Calculated properties

When Ac₂SnTe (actinium tin telluride) (No. 123) is calculated with r²SCAN, the volume is 39.1 Å³/atom.
When AgPtO₂ (silver platinum oxide) (No. 10) is calculated with r²SCAN, the volume is 13.6 Å³/atom.
We ran HSE on Bi₃SbS₆ (No. 11) and found that its formation energy is -0.31 eV/atom.
When Ca₈Y₇Bi₈AlSe₃₂ (No. 8) is calculated with r²SCAN, the shear modulus is 26 GPa and the Young's modulus is 63 GPa.
We ran optB88-vdW on zirconium tritelluride (ZrTe₃) (No. 11) and found that its density is 6.56 g/cm³, its energy above competing phases is -17 meV/atom and its states at Fermi level is 0.33 per eV per atom. In experiments on it, the density is 6970 kg/m³.
We ran r²SCAN on YTi4N4 (I4/m) and found that its shear modulus is 135 GPa and its Young's modulus is 334 GPa.
When BaMn₃O₆ (barium manganese oxide) (No. 14) is calculated with r²SCAN, the shear modulus is 38 GPa and the Young's modulus is 101 GPa.
We ran the study of adsorption in HSE06+D4 (starting from r²SCAN+rVV10's structures) on a (110) slab of Ga₂SiSe (No. 122) and found that its adsorption energy of O by HSE06+D4 is -0.17 eV, its adsorption energy of S by HSE06+D4 is -0.63 eV and its adsorption energy of O less that of S by HSE06+D4 is 0.458 eV.